Ag1 Al3 (R-3m, no. 166)
functional: PBEsol
remark: doubtful
density of states within about 0.2 eV of the Fermi energy: 0.361 states/eV per atom

FePt2Ni (P4/mmm), +3% biaxial strain in the (110) plane
functional: r²SCAN
density of states within about 0.2 eV of the Fermi energy: 0.584 states/eV per atom
Fermi-surface average of vF: 4.276 10⁵ m/s
spin polarization near the Fermi level: -47.45 %
maximum local spin moment: 3.489 Bohr magnetons

Cu6AlSn (Pmm2), +1.5% uniaxial strain along [001]
functional: PBEsol
density of states within about 0.2 eV of the Fermi energy: 0.273 states/eV per atom
elastic strain energy: 1.050 meV atom⁻¹
uniaxial stress (tension positive): 1.984 GPa

C1 Ge1 Pb2 (P-4m2, no. 115)
functional: r²SCAN
density of states within about 0.2 eV of the Fermi energy: 0.269 states/eV per atom

Ba1 Fe1 Sn1 Te4 (I-4, no. 82)
functional: PBE
remark: doubtful
density of states within about 0.2 eV of the Fermi energy: 0.189 states/eV per atom
spin polarization near the Fermi level: -81.11 %

I6 Ti1 V1 (P-31m, no. 162), +1% [0001] uniaxial strain, lateral dimensions fixed
functional: PBE
density of states within about 0.2 eV of the Fermi energy: 0.558 states/eV per atom
spin polarization near the Fermi level: 53.38 %
maximum local spin moment: 2.078 Bohr magnetons

B1 In1 N1 Sb1 (Cm, no. 8)
functional: rVV10
remark: doubtful
density of states within about 0.2 eV of the Fermi energy: 0.181 states/eV per atom

S3 Sr1 V1 (P6₃/mmc, no. 194), lattice fixed to that of BaVS₃
functional: r²SCAN+rVV10
density of states within about 0.2 eV of the Fermi energy: 0.505 states/eV per atom
spin polarization near the Fermi level: 93.14 %
maximum local spin moment: 1.165 Bohr magnetons

Cr1 N2 V1 (P4/mmm, no. 123)
functional: PBEsol
remark: doubtful
density of states within about 0.2 eV of the Fermi energy: 0.632 states/eV per atom
Fermi-surface average of vF: 3.697 10⁵ m/s
spin polarization near the Fermi level: -26.60 %
maximum local spin moment: 2.110 Bohr magnetons

Al3 Rh1 (Pm-3m, no. 221)
functional: LDA
density of states within about 0.2 eV of the Fermi energy: 0.303 states/eV per atom
Fermi-surface average of vF: 6.334 10⁵ m/s
G_VRH: 53.43 GPa
VRH-averaged elastic modulus E: 143.8 GPa
elastic stiffness coefficient c11: 226.3 GPa
elastic stiffness coefficient c12: 119.1 GPa

Co2 Mn1 Pd1 (P4mm, no. 99)
functional: LDA (VWN)
density of states within about 0.2 eV of the Fermi energy: 0.823 states/eV per atom
Fermi-surface average of vF: 2.809 10⁵ m/s
spin polarization near the Fermi level: -41.54 %
maximum local spin moment: 3.416 Bohr magnetons

Ge2 Ni3 Pt1 Si2 (Pm, no. 6)
functional: PBE
density of states within about 0.2 eV of the Fermi energy: 0.306 states/eV per atom